α-AlF3(11-20), reaction Al(acac)* + 2 F* → Al vacancy + AlF2(acac)(g) at a top Al atom (originally bonded to 5 F), 1.39 nm² cell | RPBE//r2SCAN+rVV10 (remark: not checked against measurements) | etch product desorption energy: 1.97 eV
surface-fluorinated α-Al2O3(0001), 15.3 F nm⁻², reaction Al(hfac)* + 2 F* → Al vacancy + AlF2(hfac)(g) at a top Al atom (originally bonded to 3 O and 3 F), cell area 1.37 nm² | rev-vdW-DF2//r2SCAN+rVV10 (remark: not checked against measurements; a state may be metastable) | etch product desorption energy: 1.45 eV
HfO2(-111) (monoclinic, chlorinated surface, 9.2 Cl/nm²), reaction Hf(C2H5)* + 3 Cl* → Hf vacancy + HfCl3(C2H5)(g) at a top Hf atom (originally bonded to 4 O and 3 Cl), cell area 1.31 nm² | r2SCAN+rVV10 (remark: not checked against measurements; includes the strain of a crowded layer; may include a rearrangement of the surface) | etch product desorption energy: 1.68 eV